{"formula": "a single Ta adatom on monolayer 1T-HfS2", "xc": "rev-vdW-DF2", "remark": "the same calculation in r2SCAN+rVV10 missed its lab check on barriers", "adatom migration barrier for hopping in the most favourable direction [eV]": 0.963}
{"formula": "α-quartz germanium oxide", "sg": "P3_121", "case": "Si_Ge defect, charge 0, C2 symmetry, local vibrational mode: the 2nd highest of 10", "xc": "RPBE at r²SCAN's lattice", "remark": "its lab check passed, but had no case like this; may lie within the host's longitudinal optical band", "wave number within the harmonic approximation [cm-1]": 966}
{"formula": "a-InGaO (In:Ga = 3:1)", "case": "In atom (bonded to 6 O; 3.71 Å from the defect) at an O vacancy holding two H (charge +2; as one H on metal and a hydroxyl; the missing O was bonded to 2 In and 2 Ga; nearest metals Ga at 1.8 Å, In at 2.4 Å, Ga at 2.4 Å, In at 2.4 Å and Ga at 3.4 Å)", "xc": "r2SCAN", "remark": "not checked against measurements; a learned potential made the glass; without the cell's charged background, about 0.2 eV higher per unit of positive charge; with the core hole its sign may differ", "initial-state indium 1s core-electron binding energy minus its mean value in the film without defects [eV]": 0.23, "change in the atom's initial-state In 1s binding energy on introducing the defect [eV]": 0.17}
{"formula": "the reaction CHCHCHC* + O* → CCHCHC* + OH* on Ir(100)", "xc": "RPBE//rev-vdW-DF2", "Ea relative to separately adsorbed reactants [eV]": 0.83}
{"formula": "reaction NiCp2* → Ni(Cp)* + (Cp)* on Al-terminated Ni2Al3(10-11)", "xc": "r²SCAN+rVV10//rev-vdW-DF2", "remark": "the same calculation in rev-vdW-DF2 missed its lab check; may include the slab's own magnetism; DFT didn't follow the whole path; the saddle is mainly another motion than the bond's breaking", "activation energy (Ea) relative to the adsorbed reactant state [eV]": 1.00, "TS energy vs. gas-phase reactant [eV]": -0.60}
{"formula": "hafnium zirconate (HfZrO4)", "sg": "Pc", "case": "Ag_Hf defect, polar orthorhombic phase, Hf and Zr in alternate (001) planes, charge 0, spin 1/2, about C1 symmetry, nucleus: Zr with 7 O at 2.09 to 2.26 Å, 2.09 Å from the atom with the most spin", "xc": "r²SCAN on HSE06 geometries", "remark": "not checked against measurements", "⁹¹Zr quadrupole coupling constant CQ [MHz]": -33.7}
{"formula": "hydroxylated m-HfO2(-111) slab, 2.3 OH nm⁻² terminal and 2.3 OH nm⁻² bridging, after exchanging 3.1 OH per nm² for Cl", "case": "one impact of a neutral 50 eV Ar atom, incident along the normal, aimed at a point 0.1 Å from the highest Hf atom, on a line that passes 1.87 Å from O at the top and 0.10 Å from Hf 1.0 Å below the top, slab at 0 K, depths below the host's highest atom, negative above it", "xc": "r²SCAN molecular dynamics", "remark": "the pseudopotentials make the closest collision's repulsion too high; the total energy wasn't well conserved; one trajectory, not a mean", "slab kinetic energy at 0.8 fs [eV]": 0.00, "slab kinetic energy at 5 fs [eV]": 0.00, "slab kinetic energy at 9.2 fs [eV]": 0.00, "slab kinetic energy at 13.4 fs [eV]": 0.02, "slab kinetic energy at 17.7 fs [eV]": 0.18, "slab kinetic energy at 23.6 fs [eV]": 5.00}
{"formula": "hydrogen incorporated at one Si lattice site 1.5 Å beneath the IrSi(011) surface (Si-terminated)", "case": "axes b < a < c, H sits at the side of the vacancy, whose formation is included", "xc": "RPBE on rescaled rev-vdW-DF2 geometries", "remark": "the same calculation in rev-vdW-DF2 missed its lab check on pure metals; reference state: a whole plane shifted sideways, so it may depend on the slab's size", "segregation energy E_seg with respect to the same type of site at a depth of 4.5 Å (negative if this site is favoured) [eV]": -0.23}
{"formula": "the reactant complex of the gas-phase oxidative addition RhCp + SiHCl3 → RhH(SiCl3)Cp", "case": "triplet", "xc": "r²SCAN-D4//ωB97X-D3(BJ)", "remark": "not checked against measurements", "relative enthalpy at 298 K (vs. separated reactants) [kJ/mol]": -92.2}
{"formula": "an O vacancy with added F near the interface of orthorhombic Hf0.5Zr0.5O2(100) on amorphous SiO2", "case": "1.8 Å into the orthorhombic Hf0.5Zr0.5O2 from interface 2", "xc": "HSE06", "remark": "one site in one model", "net spin magnetic moment in charge state +1 [μ_B]": 0.00, "shortest bond distance from the F atom, to a neighbouring Zr, charge state +1 [Å]": 2.125, "net atomic charge on the F atom from IAO population analysis, charge state +1 [e]": -0.49}
{"formula": "Si migration along the fcc Cu Σ11 (113)[1-10] symmetric tilt GB", "xc": "PBEsol", "remark": "the same calculation in r2SCAN missed its lab check", "migration barrier of the Si_Cu–V_Cu complex in the [1-10] direction [eV]": 0.42, "migration barrier of the Si_Cu–V_Cu complex in the [33-2] direction [eV]": 0.81, "energy barrier for Si interstitial or interstitialcy migration along [1-10] [eV]": 0.97, "energy barrier for Si interstitial or interstitialcy migration along [33-2] [eV]": 1.26}
{"formula": "additional N atom in a-TaC", "case": "in one cell, at the highest saddle of the easiest endless path, with nearby atoms C 1.35, Ta 2.01, Ta 2.06 Å away", "xc": "r2SCAN", "remark": "a learned potential made the glass", "N Bader charge [e]": -1.50, "approximate V̄_N per atom [Å3]": 9.7, "Δr_max over all host atoms (found for C) [Å]": 0.48}
{"formula": "monoclinic zirconium oxide", "sg": "P2_1/c", "case": "Sr_Zr defect, net spin 1 μB at charge -1 and 0 μB at charge -2", "xc": "HSE06", "remark": "one charge is never the lowest (negative U); the host also self-traps holes; such energies were too low in their lab check", "optical ionization energy (vertical) for hole detrapping from charge -1 [eV]": 2.75}
{"formula": "Hf–N bond cleavage in Hf(OH)3-NH2 (a cluster model of an oxidized hafnium nitride surface) by HF in aqueous solution", "case": "3 further explicit waters, etchant at 1 mol/L, a path on which the metal first binds the new group", "xc": "ωB97M-V/C-PCM//B3LYP-D4", "remark": "this method missed its lab check; the metal has fewer neighbors than in many solids, so may react far more easily than its film; the metal may hold too few waters; ωB97M-V's barriers on metals are below measured ones", "activation free energy at 25 °C (largest rise from the reactants or any earlier minimum) [kJ/mol]": 56.4, "lg(k/s⁻¹) per bond from Eyring theory at 25 °C and c(etchant) = 1 mol/L": 2.9}
{"formula": "amorphous-phase SnO2", "case": "reaction Sn-O + H2 → Sn-H + H-O of one molecule with one Sn-O bond, at one 1.93 Å bond picked for a low transition state and for a low product, with the attacked Sn bonded to 5 O, and the leaving O to 2 Sn at an angle of 128° to the bond, in the product", "xc": "r²SCAN+rVV10", "remark": "a learned potential made the glass; reducing the cations instead may be far more favourable; the attacked bond doesn't fully break", "Bader charge on Sn at the site of attack [e]": 2.35, "AIM charge on the departing oxygen atom [e]": -1.31, "atoms-in-molecules (AIM) net charge of the molecule's attacking hydrogen [e]": -0.29, "AIM charge on the hydrogen atom being transferred [e]": 0.66}
{"formula": "alpha-Al2O3", "sg": "R-3c", "case": "interstitial Si, charge +2, no free-carrier scattering, 1e20 defects/cm³", "xc": "r²SCAN + T-matrix and Boltzmann transport", "remark": "this method missed its lab check on dopants that give free carriers; the defect's scattering is probably a little low", "average inverse phonon lifetime due to defects at 2 THz [ns⁻¹]": 2.9, "average inverse phonon lifetime due to defects at 3 THz [ns⁻¹]": 17, "average inverse phonon lifetime due to defects at 4 THz [ns⁻¹]": 87, "average inverse phonon lifetime due to defects at 6 THz [ns⁻¹]": 370, "average inverse phonon lifetime due to defects at 8 THz [ns⁻¹]": 320, "average inverse phonon lifetime due to defects at 12 THz [ns⁻¹]": 280}
{"formula": "amorphous In-Ga-Zn oxide (In:Ga:Zn = 2:1:3)", "case": "Ga atom (with a share of the trapped electrons; neighbours O at 1.91, 1.92 and 1.99 Å; nearest metal Zn at 2.59 Å; 1.39 Å from the defect) at an O vacancy (charge 0; the missing O was bonded to 1 Ga and 2 Zn; nearest metals Ga at 1.4 Å, Zn at 1.5 Å, Zn at 2.1 Å, Zn at 3.1 Å and In at 3.5 Å)", "xc": "r2SCAN", "remark": "not checked against measurements; a learned potential made the glass; with the core hole its sign may differ", "initial-state gallium 1s core-electron binding energy minus its mean value in the film without defects [eV]": 0.15, "change in the atom's initial-state Ga 1s binding energy on introducing the defect [eV]": 0.31}
{"formula": "bare rutile TiO2(110)", "case": "surface O atom (bonded to 3 Ti, and to Hf of the adsorbate; 1.2 Å below the adsorbate-free surface's top heavy atom) beside reacted Hf(NMe2)4 (split into C6H18HfN3 (on O and Ti) and C2H6N (on Ti)), coverage 0.87 per nm²", "xc": "PBEsol ΔSCF on r²SCAN+rVV10 geometries", "remark": "its lab check passed, but had no case like this; other products may be lower", "O 1s core-level binding energy (CLBE, from the surface's pre-adsorption vacuum level, aligned to one measured peak) [eV]": 536.28, "O 1s CLS relative to the substrate component [eV]": 0.16}
{"formula": "cubic Y2O3", "sg": "Ia-3", "case": "Co on Y's site, charge -2, spin 1, on the Y site with 6 O at a mean 2.28 Å, about C1 symmetry, nucleus: O with 3 Y at 2.16 to 2.23 Å, 2.86 Å from the atom with the most spin", "xc": "r²SCAN on HSE06 geometries", "remark": "in a test radical the isotropic part was over 25% off the all-electron value", "isotropic ¹⁷O HFCC [MHz]": -5.22, "axial component of the ¹⁷O hyperfine tensor, (A∥ − A_iso)/2 [MHz]": -1.79}
{"formula": "the reaction CH3CH2OH* → CH2CH2OH* + H* on Ru(0001) precovered with 2.5 acac per nm²", "case": "1.59 nm² cell, acac: acetylacetonate", "xc": "harmonic transition-state theory on RPBE//rev-vdW-DF2", "remark": "the reactant is unbound in this method, so this means little", "log10(kf/s⁻¹) at 200 °C": 3.6, "log10(kf/s⁻¹) at 300 °C": 5.2, "log10(kf/s⁻¹) at 400 °C": 6.2}
{"formula": "β-trisilicon tetranitride", "case": "Ag_Si defect, charge 0, spin 3/2, about Cs symmetry, nucleus: Si with 4 N at 1.72 to 1.73 Å, 1.73 Å from the atom with the most spin, the higher in axial coupling's size of 2 such", "xc": "DD-PBE0 on HSE06 geometries", "spin density integrated over the atom's Voronoi cell [electrons]": 0.006}
{"formula": "C-type scandium(III) oxide", "case": "(Va_O–Zr_Sc) defect complex, in its lowest form at each charge", "xc": "r2SCAN", "remark": "not checked against measurements", "Ω_rel at q = 0 [Å3]": 2.1}
{"formula": "Si2N2O", "sg": "Cmc21", "case": "O on N's site, net spin 0 μB at charge -1 and 1 μB at charge -2, in a metastable form at charge -2", "xc": "DD-r²SCAN", "remark": "one charge is never the lowest (negative U)", "transition level ε(-/2-) measured from the VBM [eV]": 7.65, "transition level ε(-/2-) measured down from the CBM [eV]": 0.40}
{"formula": "the reaction CH2CC* → CH2* + C2* on Si/Ti-terminated Ti5Si3(0001)", "xc": "optB88-vdW//rev-vdW-DF2", "remark": "the same calculation in rev-vdW-DF2 missed its lab check; the program warned about an electronic state", "activation energy (Ea) relative to the adsorbed reactant state [eV]": 1.00}
{"formula": "amorphous In-Zn oxide (In:Zn = 1:3)", "case": "metal with a share of the trapped electrons at interstitial H (charge -1; with two electrons trapped on metals)", "xc": "LAK ΔSCF on r²SCAN geometries", "remark": "not checked against measurements; a learned potential made the glass; most sites may ionize in a larger cell; most sites include a lasting rearrangement of the glass; most sites are probably less stable than at charge +1", "1σ scatter in ΔEB(In 3d) over 25 sites where the atom is In [eV]": 0.20}
{"formula": "wolfram (W)", "sg": "Im-3m", "case": "ordered alloy formed by replacing 1 out of every 16 W atoms with Pd, neutral W15Pd cell of symmetry Pm-3m", "xc": "PBEsol", "average lattice parameter a referred to the host unit cell [Å]": 3.151}
{"formula": "amorphous In-Ga-Zn oxide (In:Ga:Zn = 2:3:1)", "case": "Ga atom (bonded to 4 O; 2.95 Å from the defect) at an O vacancy holding two H (charge 0; as two H on metals; the missing O was bonded to 2 In and 1 Ga; nearest metals Ga at 1.8 Å, In at 2.1 Å, In at 2.5 Å, Ga at 3.0 Å and Zn at 3.0 Å)", "xc": "r2SCAN", "remark": "such values missed their lab check; a learned potential made the glass; the sign means little, as η is near 1", "C_Q(⁷¹Ga) [MHz]": 6.5, "EFG asymmetry parameter η": 0.93}
{"formula": "Mg-Ti codoped zincblende Al0.67Sc0.33N with 4.17% and 4.17% of the cations replaced, respectively", "case": "stress-free, one quasi-random Al28Sc16Ti2Mg2N48 cell", "xc": "r2SCAN", "remark": "the same calculation in HSE06 missed its lab check", "theoretical E_gap (counting any defect levels) [eV]": 2.9}
{"formula": "cubic diamond (carbon)", "case": "(Va_C–Al_C) defect complex, net spin 1 μB at charge 0 and 2 μB at charge -1", "xc": "DD-r²SCAN", "remark": "such values missed their lab check", "luminescence band width at 0 K for capture of an electron by the defect with charge 0 [eV]": 0.13, "free-to-bound emission linewidth at 0 K (hole capture in charge state -1) [eV]": 0.21}
{"formula": "gas-phase dissociation SnF(hmds)⁻ → Sn(hmds)⁻ + F", "case": "hmds: bis(trimethylsilyl)amido", "xc": "ωB97M-V//ωB97X-D3(BJ)", "remark": "not checked against measurements", "energy change on dissociation at 0 K [eV]": 5.26}
{"formula": "a-GaZnO (Ga:Zn = 1:5)", "case": "Zn atom (bonded to 4 O; 3.42 Å from the defect) at an O vacancy (charge +2; the missing O was bonded to 2 Ga and 1 Zn; nearest metals Ga at 2.1 Å, Zn at 2.6 Å, Zn at 3.0 Å, Ga at 3.3 Å and Zn at 3.4 Å)", "xc": "r2SCAN", "remark": "such values missed their lab check; a learned potential made the glass; the sign means little, as η is near 1", "⁶⁷Zn C_Q [MHz]": -10.2, "EFG asymmetry parameter η": 0.94}
{"formula": "a-InZnO (In:Zn = 2:1)", "case": "O atom (neighbours Zn at 1.98 Å (which has 4 O), Zn at 2.00 Å (4 O), Zn at 2.16 Å (4 O), In at 2.20 Å (5 O); 1.61 Å from the defect) at an O vacancy (charge +2; the missing O was bonded to 1 In and 3 Zn; nearest metals Zn at 1.8 Å, Zn at 2.0 Å, In at 2.7 Å, Zn at 2.7 Å and In at 3.3 Å)", "xc": "LAK with a full core hole on r²SCAN geometries", "remark": "such values missed their lab check; a learned potential made the glass", "chemical shift of the O K absorption edge onset vs. the same atom with the defect absent [eV]": 0.42, "O K-edge XAS spectral centroid relative to that of the same atom in the absence of the defect [eV]": -0.33}